Within LDA, HfO2 (monoclinic, P21/c) (in-plane lattice fixed to the polar phase's (001) plane at -1% biaxial strain, most stable orientation of this phase) (remark: not checked against measurements) is found to have an energy relative to the polar orthorhombic Pca2_1 film of -41.6 meV per formula unit. Hf0.5Zr0.5O2:Y (Pca2₁, 6.25% cation-site substitution, 1.56% of O sites vacant for charge balance) (in-plane cell vectors of the polar phase's (001) plane scaled by +2% biaxial strain, own orientation of lowest energy, one special quasi-random Hf15Zr15Y2O63 cell) was studied in r²SCAN (remark: not checked against measurements), where its energy relative to the polar orthorhombic Pca2_1 film equals -14.5 meV per formula unit. monoclinic HfO2 (P21/c) alloyed with Si at 6.25% of the metal sites (in-plane cell vectors of the polar phase's (001) plane scaled by +1% biaxial strain, own orientation of lowest energy, one special quasi-random Hf30Si2O64 cell) was studied in PBEsol (remark: not checked against measurements; the polar phase is strongly distorted), where its energy relative to the polar orthorhombic Pca2_1 film equals -56.2 meV per formula unit. tetragonal (P42/nmc) HfO2 with Mg on 3.12% of the cation sites and compensating vacancies on 1.56% of the O sites (clamped to the polar phase's (001) plane at +1% biaxial strain, in its own lowest orientation, one quasi-random Hf31MgO63 cell) was studied in HSE06 on r2SCAN+rVV10 geometries (remark: the same calculation in r2SCAN+rVV10 missed its lab check; the tetragonal cell is distorted, and is tetragonal only on average), where its energy relative to the polar orthorhombic Pca2_1 film equals 57.7 meV per formula unit. Within LDA, tetragonal (P42/nmc) Hf0.5Zr0.5O2 with Gd on 6.25% of the cation sites and compensating vacancies on 1.56% of the O sites (clamped to the polar phase's (111) plane at 0% biaxial strain, in its own lowest orientation, one quasi-random Hf15Zr15Gd2O63 cell) (remark: the same calculation in r2SCAN+rVV10 missed its lab check; the tetragonal cell is distorted, and is tetragonal only on average) is found to have an energy relative to the polar orthorhombic Pca2_1 film of 3.9 meV per formula unit. monoclinic (P21/c) Hf0.5Zr0.5O2 with Al on 6.25% of the cation sites and compensating vacancies on 1.56% of the O sites (clamped to the polar phase's (001) plane at 0% biaxial strain, in its own lowest orientation, one quasi-random Hf15Zr15Al2O63 cell) was studied in LDA (remark: not checked against measurements), where its energy relative to the polar orthorhombic Pca2_1 film equals -29.9 meV per formula unit. Within LDA, antipolar orthorhombic (Pbca) ZrO2 doped with 6.25 cat.% Sc, charge-compensated by oxygen vacancies on 1.56% of the O sites (in-plane cell vectors of the polar phase's (111) plane scaled by -3% biaxial strain, own orientation of lowest energy, one special quasi-random Zr30Sc2O63 cell) (remark: not checked against measurements) is found to have an energy relative to the polar orthorhombic Pca2_1 film of -15.6 meV per formula unit. Within r²SCAN, germanium-doped tetragonal-phase Hf0.5Zr0.5O2 (P42/nmc), doping level 6.25% of cation sites (in-plane cell vectors of the polar phase's (111) plane scaled by +1% biaxial strain, own orientation of lowest energy, one special quasi-random Hf15Zr15Ge2O64 cell) (remark: the same calculation in r2SCAN+rVV10 missed its lab check; the tetragonal cell is distorted, and is tetragonal only on average) is found to have an energy relative to the polar orthorhombic Pca2_1 film of 1.8 meV per formula unit.